First-principles data

Calculations on a (100)-oriented surface of BaCoNiAs2 in #119 (8.1 Å thick film) with DFT (LDA) yield a magnetic moment of 0.0 μ_B/atom.